HSE06 hybrid DFT run on wurtzite ZnO, Ni-on-Zn substitution, charge 0, spin 1, about Cs symmetry, nucleus: Ni with 4 O at 1.96 to 1.99 Å, part of the defect and with the most spin finished: net spin on the atom (in its Voronoi cell) = 1.790 electrons, net s spin on the atom (in its PAW sphere) = 0.006 electrons, net p spin on the atom (in its PAW sphere) = 0.017 electrons, net d spin on the atom (in its PAW sphere) = 1.712 electrons
DFT (PBEsol) run on hydroxylated α-Al2O3(0001) with a bridging OH density of 15.3 nm⁻², band of the rock of CH3 bonded to Si (mixed with the bend of OH bonded to two Al; the highest in wavenumber of 3 such; 3 modes per cell) at the reacting site before the step O-SiMe3* + ZnEt2 → O-ZnEt* + SiMe3Et (earlier: SiMe3(NMe2) binds at O-H and loses NMe2 as HNMe2), slab model with a cell area of 1.4 nm² (remark: not checked against measurements) finished: infrared intensity (per cell, field normal to the surface) = 9.5 km/mol
rev-vdW-DF2 run on uncovered rutile SnO2(110) slab, band of the Hf-Cl stretch of Cl bonded to Hf (one mode per cell) at the reacting site after the step HfCl4 → HfCl3* + Cl*, slab model with a cell area of 1.3 nm² (remark: the product may have lower forms) finished: mean length of the stretching bonds = 2.312 Å
rev-vdW-DF2 run on B at a subsurface interstitial site of Al-terminated Al3Ti(110), most stable subsurface site within 2.15 Å of the surface, 1.4 B per nm² finished: height of B above the clean surface's top atoms = -2.49 Å, distance from B to the nearest Al = 2.09 Å, distance from B to the nearest Ti = 2.11 Å, Bader charge of B = -2.71 e
PBE0-D3(BJ)/SMD//B3LYP-D4 run on aqueous-phase Si–O bond cleavage by H2O, aided by H3PO4, in the SiO_xN_y model cluster Si(OH)3-OSi(NH2)3, microsolvated by 3 extra waters, 1 mol/L etchant, associative route (remark: this method missed its lab check; the change with temperature is unreliable) finished: log10 of the Eyring rate per bond in s⁻¹ (80 °C, 1 mol/L of etchant) = -0.7, log10 of the Eyring rate per bond in s⁻¹ (160 °C, 1 mol/L of etchant) = 1.7
PBEsol ΔSCF on r2SCAN+rVV10 geometries run on adsorbate-free Rh(111), C atom (in CH3; bonded to 3 H, and to 3 Rh of the surface) of reacted AlMe2(OiPr) (split into C4H10AlO (on Rh) and CH3 (on Rh)), surface coverage 1.01 nm⁻² (remark: not checked against measurements; other products may be lower) finished: core-level C 1s binding-energy shift (relative to C bonded to 3 H and Al in gaseous AlMe2(OiPr), after adding the adsorbate-free surface's work function) = -0.18 eV
HSE06 on r2SCAN geometries run on amorphous In-Ga-Zn oxide (In:Ga:Zn = 4:1:1), O atom (bonded to 1 In, 1 Ga and 1 Zn; 3.85 Å from the defect) at an O vacancy (charge +2; the missing O was bonded to 2 In and 1 Ga; nearest metals In at 2.3 Å, Ga at 2.6 Å, In at 2.8 Å, Zn at 3.0 Å and In at 3.8 Å) (remark: such values missed their lab check; a learned potential made the glass) finished: quadrupole coupling C_Q of ¹⁷O = 5.78 MHz
r2SCAN meta-GGA run on oxygen interstitial (O_i) in amorphous Ga-Zn oxide with Ga:Zn = 1:2, where the defect of charge 0 is a peroxide species, first O coordinated to Ga at 1.89 Å and Zn at 1.98 Å, second to Zn at 1.96 and 1.98 Å (remark: a learned potential made the glass; not checked against measurements, and a related check on crystals missed; one site in one model; includes a lasting rearrangement of the glass) finished: transition level above valence band (0/-2) = 0.38 eV
rev-vdW-DF2 run on SiH2Cl2 on Si-terminated TaSi2(10-12) with 15.7 F atoms per nm² preadsorbed, periodic surface cell of 1.53 square nanometres (remark: this method missed its lab check on clean surfaces; the surface itself rearranges; the layer rearranges into a lower form than its reference; it may split as it lands; an adsorbed state may be short-lived; the search may have missed a lower arrangement of the layer; may include a further rebuilding of the surface; it binds differently on the clean surface) finished: change in adsorption energy from the clean surface (positive if weaker) = 0.54 eV
LAK on r2SCAN geometries run on ZnTe (F-43m) with Sb on 3.12% of the Te sites (5.6×10²⁰ cm⁻³), periodic array of neutral dopants, at the undoped r2SCAN+rVV10 lattice, no spin-orbit coupling (remark: the same calculation in HSE06 missed its lab check) finished: rise of the absorption edge (undoped host with as many holes in rigid bands) = 0.291 eV, optical effective mass (undoped host with as many holes in rigid bands) = 0.528 m_e, unscreened plasma energy (undoped host with as many holes in rigid bands) = 1.21 eV
CCSD(T)//ωB97X-D3(BJ) run on gas-phase dissociation GeH3(OSiMe3) → GeH3 + OSiMe3 (remark: not checked against measurements) finished: bond dissociation energy at 0 K = 4.54 eV
harmonic transition-state theory on rev-vdW-DF2 run on SiH3Cl* → SiH2Cl* + H* on O-precovered, Si-terminated Mo3Si(110) (17.0 O/nm²), periodic surface cell of 1.35 square nanometres (remark: this method missed its lab check on clean surfaces' barriers; the surface itself rearranges; the layer rearranges into a lower form than its reference; it may split as it lands; the layer has a lower arrangement that the search missed; counts from the reactant's rearranged layer; the top may be too high, as its layer is in a higher form than the reactant's; the search may have missed a lower arrangement of the layer; may include a further rebuilding of the surface; only an estimate, as no saddle converged) finished: log10 of the forward rate constant in s⁻¹ (200 °C) = -34.1, log10 of the forward rate constant in s⁻¹ (300 °C) = -26.2, log10 of the forward rate constant in s⁻¹ (400 °C) = -20.6
DD-PBE0 run on F_O defect in a-Ga-Zn-O (Ga/Zn = 1/1), 3-fold O site, pre-defect distances 1.86/1.87 Å to Ga and 1.93 Å to Zn (remark: a learned potential made the glass; not checked against measurements; one site in one model; includes a lasting rearrangement of the glass) finished: transition level below conduction band (+1/-1) = 0.45 eV
G0W0@ωB97X-D3(BJ)//ωB97X-D3(BJ) run on gaseous AlH(OH), name: hydrido(hydroxo)aluminium (remark: not checked against measurements) finished: binding energy of occupied level 7 (counted from the highest, with levels of like energy grouped) = 17.5 eV, binding energy of occupied level 8 (counted from the highest, with levels of like energy grouped) = 30.6 eV
HSE06 ΔSCF on r2SCAN+rVV10 geometries run on bare GaAs(110), surface Ga atom (bonded to 3 As, and to N of the adsorbate; 0.3 Å below the adsorbate-free surface's top heavy atom; one of 2 alike) beside intact adsorbed Hf(NMe2)4, coverage 0.74 per nm² (remark: its lab check passed, but had no case like this) finished: core-level Ga 2p3/2 binding-energy shift (relative to the substrate's own line) = 0.03 eV
optB88-vdW on rev-vdW-DF2 geometries run on bare Ag(111), ordered monolayer of the alkyne C20H38 (R-C≡CH → RCC* + ½ H2, R = octadecyl), 3.97 molecules per nm², 2 per cell (remark: not checked against measurements) finished: reaction energy per molecule (from the uncoated surface and the gas, negative if favourable) = -2.12 eV